[vdW-DF-cx] intermetallic SrHg5Bi4 [P-3m1, #164]: density of states within about 0.2 eV of the Fermi level = 0.342 states/eV per atom